DFT results

When the band of the rock of CH3 bonded to Si (mixed with the Si-C stretch of CH3 bonded to Si; the 3rd highest in wavenumber of 3 such; one mode per cell) at the reacting site before the step O-H* + HfCl4 → O-HfCl3* + HCl on (101) face of α-cristobalite SiO₂ bearing 2.4 –OSi(CH3)3 and 2.4 –OH groups per square nanometer (in-plane cell area of 1.6 nm²) is calculated with r²SCAN+rVV10 (remark: not checked against measurements; one of several forms of this termination), the infrared intensity per cell for polarization perpendicular to the surface is 0.2 km/mol.